Relaxed structures from a DFT study of these cases:
- an N dangling bond (backed by two Si) with added H near the interface of SiO2 on Si3N4 (model 2)
- an N dangling bond (backed by two Si) near the interface of SiO2 on Si3N4 (model 2)

They can include metastable forms and reference structures, such as a clean host or a free molecule. Learned potentials proposed many of the starting structures, and made any amorphous part.

A periodic cell (H16N81O72Si94, charge -1), relaxed in HSE06:
263
Lattice="11.3 0 0 0 11.3 0 -0.2279 0.9257 25.4412" pbc="T T T"
Si 10.093 3.746 0
O 9.851 2.145 0.094
O 3.106 3.428 0.149
Si 1.549 0.619 0.166
O 10.494 9.267 0.159
H 6.299 5.034 0.405
N 7.235 5.177 0.764
O 10.643 6.53 0.826
Si 8.71 1.297 0.902
N 2.072 5.881 0.878
O 2.941 0.951 0.977
H 7.646 8.991 0.975
H 2.429 6.784 1.203
N 0.352 0.138 1.258
N 7.334 2.352 1.349
N 6.99 8.282 1.252
Si 0.299 9.645 1.351
Si 3.095 2.484 1.478
N 1.818 9.041 1.503
N 9.581 4.221 1.571
Si 7.318 6.621 1.677
Si 7.88 3.952 1.798
H 5.652 0.443 1.907
N 1.58 3.02 2.221
Si 1.734 4.842 2.205
Si 10.186 5.738 2.184
Si 6.005 1.787 2.396
N 9.215 0.869 2.502
N 4.496 2.748 2.485
N 5.878 6.651 2.555
Si 5.866 8.339 2.557
Si 10.795 0.179 2.748
N 8.732 6.5 2.766
N 10.707 9.781 2.836
N 4.322 8.899 2.941
Si 2.649 9.268 2.915
N 0.364 5.549 3.05
H 5.315 5.999 3.06
H 9.945 9.196 3.132
H 2.606 0.337 3.282
N 7.483 4.255 3.494
N 2.762 4.893 3.581
N 2.824 10.819 3.817
Si 1.104 2.449 3.877
Si 3.79 3.525 3.928
Si 8.46 1.238 3.998
N 6.792 1.738 3.969
N 0.268 0.943 4.1
N 6.461 8.909 4.134
Si 8.157 5.667 4.178
N 1.982 8.261 4.19
H 1.001 8.518 4.262
Si 1.22 5.075 4.488
N 2.663 2.408 4.587
Si 4.784 8.793 4.6
Si 6.704 3.329 4.718
N 0.349 3.632 4.903
N 9.181 2.445 5.057
N 5.048 3.755 5.068
N 9.563 5.452 5.205
N 4.248 7.207 5.216
N 8.842 11.269 5.184
N 7.027 6.402 5.274
Si 7.304 8.119 5.363
Si 3.336 11.124 5.431
Si 2.585 7.415 5.503
N 8.988 8.234 5.541
Si 10.08 3.834 5.61
Si 0.419 0.268 5.753
N 1.758 5.902 5.818
N 4.248 9.777 5.871
Si 9.457 9.844 5.943
N 11.196 9.906 5.932
N 4.274 1.097 6.203
Si 2.844 2.02 6.228
Si 5.523 6.707 6.172
N 1.969 0.503 6.331
Si 9.21 1.263 6.289
N 7.347 3.79 6.266
Si 9.564 6.779 6.376
N 6.249 8.217 6.748
Si 4.865 3.854 6.82
N 10.769 1.154 6.917
N 2.059 8.021 7.076
Si 0.517 8.802 7.13
N 3.191 3.462 7.159
N 11.01 7.209 7.156
Si 5.318 9.575 7.227
Si 7.213 5.183 7.328
N 5.46 5.449 7.314
Si 1.258 6.457 7.324
N 10.17 3.803 7.422
N 8.793 10.041 7.518
N 6.13 11.056 7.519
N 8.204 1.442 7.645
Si 5.025 1.063 7.714
Si 7.296 2.852 7.735
N 8.589 6.17 7.655
N 5.627 2.642 7.83
Si 10.835 2.364 8.124
Si 7.697 11.167 8.128
H 9.079 9.347 8.194
N 1.126 2.647 8.633
Si 2.363 3.794 8.601
Si 9.27 4.829 8.565
N 0.117 9.516 8.606
H 11.13 10.482 8.556
N 7.704 4.145 8.742
N 1.814 5.474 8.671
N 4.609 9.363 8.738
H 4.121 8.483 8.928
N 4.258 0.8 9.287
H 7.724 11.008 9.555
N 10.369 1.904 9.829
N 10.086 5.24 10.019
Si 4.494 10.525 9.95
N 3.214 3.422 10.135
Si 2.203 6.402 10.056
N 3.688 7.271 10.058
Si 0.023 8.826 10.148
Si 0.726 2.166 10.236
H 4.574 6.839 10.275
N 1.356 7.832 10.419
Si 3.565 1.768 10.514
N 9.757 8.115 10.601
H 7.066 8.417 10.595
N 1.946 1.149 10.804
N 3.08 10.071 10.935
Si 9.639 6.507 11.059
Si 2.889 8.4 11.104
N 7.857 1.567 11.238
N 0.227 10.175 11.153
N 5.756 10.715 11.15
N 0.714 3.518 11.259
Si 9.513 1.985 11.369
H 7.248 2.366 11.363
Si 8.273 8.659 11.381
N 8.603 10.33 11.445
Si 2.295 3.977 11.511
Si 10.704 4.505 11.504
Si 1.713 10.958 11.546
N 2.252 5.623 11.588
O 8.06 6.318 11.608
Si 7.287 11.35 11.73
Si 10.146 10.631 12.015
N 4.414 1.611 12.102
N 9.527 3.497 12.189
N 10.721 6.035 12.341
N 10.444 0.978 12.418
O 4.648 5.377 12.415
Si 5.104 11.371 12.586
N 3.242 7.873 12.692
Si 3.266 6.193 12.832
O 7.05 3.945 12.938
O 2.689 3.397 12.958
N 8.174 8.251 13.1
Si 7.817 6.579 13.256
N 1.56 11.213 13.293
Si 5.742 4.763 13.425
H 3.599 8.52 13.375
N 6.636 11.399 13.379
Si 3.931 2.544 13.49
Si 8.583 3.9 13.535
O 4.073 10.519 13.474
N 10.309 10.144 13.657
Si -0.049 11.575 13.809
O 6.382 6.186 13.941
N 8.88 5.499 14.116
Si 10.413 6.284 14.051
O 4.958 3.581 14.229
Si 9.184 9.052 14.263
Si 2.904 11.286 14.304
O 2.895 5.773 14.356
O 3.458 1.489 14.609
O 8.761 2.816 14.734
O 10.092 7.755 14.72
O 0.329 5.707 14.942
Si 6.933 11.005 15.028
O 8.175 9.931 15.233
O 0.063 0.902 15.265
Si 1.824 5.572 15.546
O 5.619 10.321 15.705
O 2.892 10.548 15.733
O 7.157 1.095 15.874
Si 8.28 2.221 16.171
O 1.881 4.08 16.173
Si 4.259 10.156 16.548
O 2.189 6.673 16.675
Si 10.971 0.881 16.839
O 9.432 1.357 16.932
O 4.048 8.611 16.934
O 7.82 3.517 17.061
O 3.045 2.057 17.35
Si 1.788 3.054 17.417
O 9.007 5.966 17.411
O 0.485 2.108 17.472
O 10.669 8.087 17.529
O 0.051 10.716 17.463
Si 2.96 7.678 17.683
O 4.341 11.093 17.854
Si 7.895 4.884 17.955
O 6.406 5.559 18.078
Si 0.238 9.277 18.237
Si 10.093 6.78 18.317
O 1.791 8.687 18.308
Si 3.77 1.157 18.47
O 3.946 6.778 18.65
O 1.771 3.89 18.788
O 0.075 5.891 18.781
O 4.971 2.067 19.045
Si 5.253 5.944 19.187
O 8.485 4.56 19.418
O 2.733 0.812 19.677
Si 0.827 4.796 19.727
O 9.37 7.332 19.662
O 10.841 9.49 19.704
O 4.684 4.563 19.814
O 8.767 2.125 20.116
Si 4.949 3.065 20.32
O 10.919 3.874 20.336
O 6 6.734 20.395
Si 9.316 3.647 20.452
Si 9.871 8.533 20.626
O 1.877 5.446 20.772
O 6.436 11.772 20.791
Si 7.476 1.699 21.008
O 6.422 2.96 20.995
Si 2.939 1.138 21.259
O 3.732 2.582 21.303
O 8.542 9.191 21.277
O 10.81 7.947 21.797
O 3.987 11.349 21.865
O 1.513 1.086 22.018
O 8.887 4.024 21.95
Si 5.906 6.511 22.012
Si 2.654 6.032 22.1
Si 5.572 11.331 22.134
O 4.282 6.247 22.218
O 2.11 7.546 22.2
O 8.168 1.333 22.429
O 6.119 9.868 22.402
O 6.634 5.21 22.602
Si 7.535 9.118 22.57
O 1.099 9.919 22.557
O 6.875 7.632 22.72
Si 0.808 8.351 22.678
Si 0.798 11.396 23.129
Si 7.917 4.439 23.184
O 2.134 5.033 23.255
O 5.885 0.951 23.449
O 10.486 11.532 23.389
Si 7.351 1.574 23.811
O 8.393 9.824 23.772
O 7.244 3.172 23.944
O 8.891 5.194 24.223
O 0.503 7.952 24.186
Si 9.381 10.951 24.487
O 1.548 11.649 24.529
O 1.053 2.832 24.605
Si 1.556 4.374 24.613
N 0.15 5.265 25.088
N 8.252 12.208 25.126
Si 0.407 6.954 25.42

A periodic cell (H17N81O72Si94, charge +1, net moment 1 μB), relaxed in r2SCAN:
264
Lattice="11.3 0 0 0 11.3 0 -0.2279 0.9257 25.4412" pbc="T T T"
Si 1.51 0.648 0.133
O 9.867 2.133 0.107
O 3.104 3.383 0.118
O 10.468 9.247 0.112
H 6.32 5.027 0.321
H 2.411 9.151 0.672
N 7.22 5.187 0.758
O 10.675 6.55 0.817
Si 8.706 1.28 0.882
N 2.089 5.818 0.858
H 7.608 9.023 0.878
O 2.899 0.922 0.986
H 2.633 6.628 1.135
N 0.322 0.142 1.239
N 6.976 8.318 1.22
N 7.337 2.346 1.346
Si 0.209 9.69 1.278
Si 3.084 2.471 1.459
N 1.814 9.077 1.489
N 9.58 4.229 1.555
Si 7.295 6.643 1.641
Si 7.877 3.955 1.778
H 5.661 0.428 1.904
N 1.568 3.002 2.216
Si 1.721 4.821 2.203
Si 10.18 5.747 2.158
Si 6.006 1.781 2.381
N 9.204 0.831 2.505
N 4.481 2.721 2.482
N 5.825 6.704 2.504
Si 5.878 8.392 2.536
N 8.717 6.516 2.738
Si 10.794 0.178 2.757
N 10.798 9.754 2.831
N 4.296 8.944 2.941
N 0.358 5.557 3.042
Si 2.636 9.288 2.994
H 5.325 6.063 3.089
H 2.916 0.354 3.189
H 10.098 9.128 3.2
N 7.479 4.258 3.484
N 2.756 4.887 3.575
N 2.824 10.863 3.811
Si 1.107 2.443 3.876
Si 3.788 3.521 3.926
Si 8.443 1.214 3.999
N 6.782 1.732 3.968
N 0.269 0.932 4.109
N 6.456 8.952 4.108
Si 8.164 5.675 4.155
N 1.936 8.294 4.198
H 0.954 8.543 4.309
Si 1.211 5.08 4.485
N 2.662 2.401 4.594
Si 4.801 8.803 4.625
Si 6.696 3.329 4.705
N 0.348 3.628 4.9
N 9.166 2.452 5.069
N 5.046 3.764 5.067
N 9.557 5.457 5.203
N 7.01 6.428 5.201
N 4.239 7.213 5.184
N 8.833 11.266 5.197
Si 7.31 8.133 5.332
Si 2.576 7.421 5.512
N 8.992 8.239 5.523
Si 3.344 11.143 5.487
Si 10.09 3.849 5.625
Si 0.402 0.264 5.785
N 1.747 5.915 5.81
N 4.238 9.782 5.878
N 11.19 9.903 5.931
Si 9.448 9.84 5.965
Si 5.535 6.701 6.133
N 4.262 1.119 6.223
Si 2.822 2.038 6.248
N 1.96 0.494 6.341
Si 9.193 1.256 6.314
N 7.363 3.771 6.266
Si 9.565 6.787 6.381
N 6.237 8.225 6.703
Si 4.836 3.862 6.822
N 10.759 1.168 6.92
N 2.062 8.033 7.07
N 3.174 3.484 7.16
N 11.008 7.216 7.163
Si 0.517 8.812 7.155
Si 5.325 9.576 7.248
N 5.474 5.448 7.287
Si 1.259 6.458 7.338
N 10.171 3.815 7.426
Si 7.215 5.179 7.379
N 8.788 10.029 7.537
N 6.136 11.065 7.484
Si 5.028 1.064 7.737
N 8.197 1.433 7.67
N 8.579 6.179 7.653
N 5.627 2.659 7.821
Si 7.301 2.841 7.772
Si 10.837 2.373 8.148
H 9.118 9.367 8.23
Si 7.685 11.151 8.153
N 1.135 2.638 8.632
Si 2.36 3.8 8.627
Si 9.286 4.848 8.589
N 0.114 9.53 8.618
H 11.167 10.509 8.589
N 1.816 5.482 8.675
N 7.712 4.147 8.757
N 4.642 9.362 8.759
H 4.178 8.463 8.975
N 4.279 0.806 9.299
H 7.682 10.98 9.572
N 10.363 1.909 9.829
N 10.099 5.258 10.024
Si 4.508 10.523 9.984
N 3.224 3.433 10.142
Si 2.205 6.408 10.075
N 3.699 7.272 10.062
Si 0.021 8.833 10.172
Si 0.725 2.159 10.253
H 4.568 6.826 10.328
N 1.36 7.841 10.413
Si 3.579 1.779 10.54
N 9.753 8.123 10.597
H 7.07 8.43 10.595
N 1.955 1.15 10.803
N 3.08 10.074 10.934
Si 9.638 6.52 11.079
Si 2.896 8.405 11.119
N 7.844 1.582 11.234
N 0.718 3.531 11.245
N 0.228 10.185 11.166
N 5.76 10.72 11.176
Si 9.502 1.998 11.386
H 7.24 2.377 11.418
Si 8.27 8.677 11.393
N 8.607 10.35 11.445
Si 2.298 3.984 11.531
Si 10.712 4.518 11.528
N 2.252 5.63 11.601
O 8.06 6.319 11.617
Si 1.717 10.963 11.566
Si 7.292 11.363 11.763
Si 10.147 10.648 12.034
N 4.422 1.624 12.12
N 9.523 3.515 12.191
N 10.452 0.999 12.421
O 4.642 5.369 12.418
N 10.727 6.05 12.355
Si 5.11 11.381 12.618
N 3.251 7.878 12.701
Si 3.269 6.196 12.854
O 2.674 3.389 12.974
O 7.043 3.939 12.953
N 8.175 8.265 13.109
Si 7.809 6.591 13.271
N 1.561 11.225 13.304
Si 5.738 4.766 13.442
H 3.59 8.525 13.397
N 6.644 11.413 13.405
Si 3.927 2.552 13.52
O 4.067 10.524 13.485
Si 8.578 3.903 13.553
N 10.3 10.167 13.676
Si -0.047 11.595 13.832
O 6.371 6.198 13.946
N 8.875 5.506 14.127
Si 10.411 6.289 14.078
O 4.947 3.594 14.258
Si 9.183 9.064 14.289
Si 2.899 11.286 14.331
O 2.894 5.772 14.369
O 3.461 1.488 14.632
O 8.769 2.801 14.733
O 10.095 7.765 14.737
O 0.323 5.695 14.956
Si 6.929 11.01 15.062
O 0.086 0.923 15.285
O 8.173 9.935 15.262
Si 1.821 5.558 15.563
O 5.606 10.324 15.716
O 2.879 10.541 15.755
O 7.14 1.103 15.899
Si 8.282 2.217 16.18
O 1.888 4.055 16.162
Si 4.251 10.141 16.568
O 2.178 6.654 16.697
Si 10.975 0.885 16.86
O 9.429 1.343 16.937
O 4.048 8.588 16.928
O 7.825 3.518 17.06
O 3.041 2.018 17.332
Si 1.798 3.036 17.413
O 9.011 5.967 17.405
O 0.475 2.117 17.506
O 10.671 8.092 17.534
O 0.06 10.718 17.48
Si 2.958 7.667 17.693
O 4.33 11.062 17.889
Si 7.897 4.887 17.951
O 6.405 5.558 18.067
Si 0.248 9.275 18.247
Si 10.107 6.771 18.307
O 1.799 8.685 18.325
Si 3.76 1.142 18.474
O 0.095 5.871 18.743
O 3.94 6.773 18.671
O 1.819 3.879 18.785
O 4.957 2.061 19.054
Si 5.26 5.946 19.181
O 8.478 4.557 19.423
O 2.707 0.83 19.686
Si 0.844 4.782 19.696
O 9.401 7.296 19.679
O 10.86 9.474 19.729
O 4.699 4.571 19.836
O 8.781 2.108 20.106
Si 4.955 3.067 20.323
O 10.934 3.863 20.316
Si 9.329 3.636 20.433
O 6.024 6.742 20.383
Si 9.873 8.518 20.628
O 1.883 5.449 20.75
O 6.437 11.748 20.776
Si 7.483 1.677 20.985
O 6.433 2.942 21
Si 2.939 1.157 21.259
O 3.74 2.593 21.325
O 8.529 9.185 21.254
O 8.911 4.001 21.949
O 10.778 7.958 21.854
O 3.969 11.344 21.863
Si 5.915 6.502 21.99
O 1.524 1.122 22.061
Si 2.665 6.041 22.058
Si 5.559 11.315 22.11
O 4.288 6.253 22.207
O 2.111 7.555 22.173
O 8.165 1.309 22.422
O 6.091 9.845 22.391
Si 7.515 9.101 22.534
O 1.113 9.931 22.548
O 6.629 5.189 22.584
O 6.885 7.611 22.729
Si 0.817 8.358 22.662
Si 0.79 11.401 23.107
Si 7.917 4.422 23.154
O 2.138 5.055 23.235
O 5.869 0.931 23.442
O 10.479 11.543 23.376
Si 7.329 1.567 23.787
O 8.371 9.814 23.751
O 7.248 3.163 23.946
O 8.873 5.183 24.22
O 0.591 8.003 24.214
Si 9.343 10.953 24.427
O 1.036 2.83 24.561
Si 1.558 4.38 24.569
O 1.5 11.604 24.57
N 0.148 5.265 25.07
N 8.238 12.197 25.116
Si 9.86 4.665 25.418
Si 0.426 6.95 25.393

A periodic cell (H17N81O72Si94, charge +2), relaxed in r2SCAN:
264
Lattice="11.3 0 0 0 11.3 0 -0.2279 0.9257 25.4412" pbc="T T T"
Si 1.518 0.644 0.119
O 9.864 2.137 0.094
O 3.073 3.435 0.131
O 10.471 9.249 0.107
H 6.456 5.04 0.161
H 2.994 5.907 0.485
H 2.398 8.976 0.679
N 7.242 5.202 0.774
O 10.709 6.544 0.818
H 7.538 9.025 0.782
Si 8.708 1.277 0.868
N 2.076 5.884 0.904
O 2.905 0.945 0.966
N 0.326 0.158 1.229
N 6.978 8.314 1.224
N 7.34 2.352 1.339
Si 0.215 9.701 1.269
Si 3.081 2.485 1.454
N 9.587 4.236 1.538
N 1.809 9.1 1.493
Si 7.335 6.657 1.647
Si 7.888 3.946 1.781
H 5.663 0.431 1.896
N 1.58 3.022 2.231
Si 1.759 4.852 2.212
Si 10.203 5.744 2.151
Si 6.008 1.783 2.373
N 9.21 0.842 2.495
N 4.486 2.731 2.474
Si 5.878 8.397 2.538
N 5.887 6.7 2.551
Si 10.8 0.189 2.745
N 8.745 6.518 2.738
N 10.803 9.768 2.824
N 4.301 8.926 2.934
N 0.377 5.553 3.036
Si 2.641 9.28 2.983
H 5.37 6.047 3.109
H 2.821 0.355 3.208
H 10.097 9.145 3.185
N 7.495 4.264 3.482
N 2.775 4.883 3.595
N 2.818 10.847 3.813
Si 1.113 2.446 3.876
Si 3.802 3.51 3.929
Si 8.449 1.215 3.989
N 6.788 1.736 3.96
N 0.272 0.94 4.104
N 6.458 8.943 4.109
Si 8.179 5.68 4.16
N 1.946 8.282 4.196
H 0.961 8.525 4.294
Si 1.22 5.077 4.491
N 2.67 2.397 4.597
Si 4.798 8.797 4.618
Si 6.712 3.327 4.707
N 0.353 3.632 4.901
N 9.169 2.455 5.063
N 5.059 3.759 5.069
N 9.569 5.459 5.207
N 7.022 6.426 5.208
N 4.247 7.206 5.183
N 8.839 11.267 5.189
Si 7.316 8.133 5.339
Si 2.583 7.418 5.511
N 8.998 8.238 5.524
Si 3.343 11.136 5.472
Si 10.093 3.847 5.628
Si 0.41 0.267 5.774
N 1.75 5.915 5.815
N 4.241 9.778 5.875
N 11.199 9.905 5.928
Si 9.458 9.841 5.957
Si 5.541 6.699 6.137
N 4.266 1.11 6.228
N 1.966 0.496 6.34
Si 9.197 1.257 6.304
Si 2.828 2.035 6.25
N 7.365 3.773 6.271
Si 9.571 6.79 6.386
N 6.243 8.222 6.709
Si 4.848 3.861 6.823
N 10.765 1.171 6.911
N 2.071 8.032 7.072
Si 0.527 8.816 7.149
N 3.184 3.481 7.162
N 11.014 7.222 7.169
Si 5.323 9.57 7.245
N 5.478 5.449 7.293
Si 1.263 6.46 7.34
N 10.179 3.814 7.429
Si 7.221 5.177 7.379
N 8.796 10.028 7.53
N 6.135 11.057 7.498
Si 5.031 1.06 7.741
N 8.2 1.428 7.663
N 8.586 6.177 7.657
N 5.632 2.652 7.827
Si 7.307 2.839 7.769
Si 10.843 2.37 8.143
H 9.106 9.35 8.217
Si 7.694 11.147 8.15
N 1.14 2.637 8.634
Si 2.367 3.798 8.626
Si 9.292 4.844 8.588
N 0.127 9.534 8.617
H 11.182 10.515 8.587
N 1.821 5.48 8.675
N 7.719 4.141 8.758
N 4.635 9.356 8.758
H 4.158 8.465 8.962
N 4.278 0.802 9.303
H 7.694 10.972 9.57
N 10.368 1.904 9.829
N 10.106 5.254 10.028
Si 4.508 10.518 9.985
N 3.226 3.435 10.146
Si 2.206 6.405 10.069
N 3.704 7.263 10.079
Si 0.025 8.834 10.167
Si 0.729 2.156 10.251
H 4.587 6.828 10.314
N 1.369 7.842 10.406
Si 3.584 1.78 10.546
N 9.762 8.123 10.597
H 7.077 8.435 10.584
N 1.959 1.148 10.806
N 3.083 10.071 10.936
Si 9.642 6.52 11.076
Si 2.897 8.405 11.127
N 7.845 1.579 11.241
N 0.235 10.18 11.169
N 5.762 10.723 11.172
N 0.719 3.524 11.252
Si 9.503 1.997 11.38
H 7.24 2.375 11.421
Si 8.273 8.675 11.388
N 8.612 10.349 11.444
Si 2.301 3.979 11.536
Si 10.711 4.511 11.53
N 2.243 5.631 11.599
O 8.064 6.326 11.607
Si 1.723 10.962 11.571
Si 7.293 11.359 11.765
Si 10.152 10.646 12.028
N 4.425 1.627 12.121
N 9.52 3.511 12.189
N 10.455 0.996 12.421
O 4.627 5.375 12.421
N 10.727 6.043 12.361
Si 5.109 11.382 12.619
N 3.236 7.88 12.711
O 7.039 3.946 12.941
Si 3.258 6.199 12.868
O 2.674 3.388 12.978
N 8.174 8.268 13.104
Si 7.805 6.595 13.262
N 1.561 11.223 13.308
Si 5.733 4.769 13.438
H 3.571 8.526 13.41
N 6.644 11.406 13.402
Si 3.929 2.553 13.527
O 4.064 10.524 13.479
Si 8.57 3.899 13.551
N 10.296 10.171 13.674
Si -0.043 11.599 13.838
O 6.369 6.202 13.935
N 8.875 5.509 14.112
Si 10.413 6.29 14.089
O 4.948 3.597 14.256
Si 9.175 9.063 14.292
Si 2.903 11.282 14.339
O 2.879 5.767 14.374
O 3.465 1.485 14.632
O 8.76 2.8 14.728
O 10.096 7.771 14.732
O 0.317 5.691 14.966
Si 6.922 11.009 15.069
O 0.083 0.922 15.289
O 8.173 9.939 15.259
Si 1.815 5.55 15.58
O 5.601 10.315 15.709
O 2.88 10.532 15.755
O 7.13 1.106 15.891
Si 8.275 2.217 16.182
O 1.881 4.044 16.162
Si 4.251 10.132 16.574
O 2.175 6.649 16.704
Si 10.967 0.878 16.868
O 9.42 1.334 16.929
O 4.045 8.58 16.929
O 7.821 3.518 17.054
O 3.032 2.004 17.325
Si 1.792 3.024 17.416
O 9.007 5.962 17.404
O 0.464 2.112 17.51
O 10.669 8.084 17.534
O 0.051 10.71 17.477
Si 2.955 7.664 17.702
O 4.336 11.06 17.887
Si 7.892 4.884 17.952
O 6.399 5.554 18.062
Si 0.243 9.268 18.25
Si 10.104 6.763 18.309
O 1.796 8.683 18.326
Si 3.759 1.139 18.472
O 0.091 5.86 18.741
O 3.936 6.769 18.677
O 1.817 3.869 18.785
O 4.952 2.065 19.047
Si 5.259 5.943 19.18
O 8.472 4.55 19.422
O 2.706 0.824 19.681
Si 0.837 4.768 19.694
O 9.398 7.288 19.681
O 10.855 9.467 19.731
O 4.7 4.571 19.843
O 8.773 2.098 20.103
Si 4.952 3.064 20.323
O 10.927 3.851 20.314
Si 9.322 3.625 20.43
O 6.029 6.744 20.376
Si 9.865 8.513 20.628
O 1.878 5.428 20.75
O 6.426 11.738 20.774
Si 7.475 1.665 20.98
O 6.43 2.933 21
Si 2.934 1.153 21.255
O 3.737 2.587 21.323
O 8.521 9.183 21.252
O 8.904 3.995 21.948
O 10.765 7.957 21.861
O 3.957 11.336 21.863
Si 2.665 6.049 22.037
Si 5.913 6.503 21.98
O 1.516 1.126 22.051
O 2.109 7.564 22.125
Si 5.547 11.303 22.107
O 4.286 6.268 22.2
O 8.157 1.297 22.419
O 6.083 9.833 22.392
Si 7.51 9.097 22.532
O 1.107 9.933 22.534
O 6.606 5.181 22.581
Si 0.821 8.36 22.638
O 6.886 7.602 22.733
Si 7.895 4.409 23.14
Si 0.784 11.402 23.094
O 2.153 5.088 23.246
O 5.86 0.915 23.444
O 10.473 11.541 23.368
Si 7.318 1.555 23.78
O 8.363 9.808 23.756
O 7.233 3.152 23.941
O 8.824 5.186 24.223
O 0.641 7.988 24.196
Si 9.343 10.95 24.419
O 1.046 2.83 24.546
Si 1.538 4.38 24.546
O 1.496 11.602 24.557
N 0.121 5.269 25.009
N 8.233 12.192 25.113
Si 9.848 4.667 25.383
Si 0.437 6.945 25.372
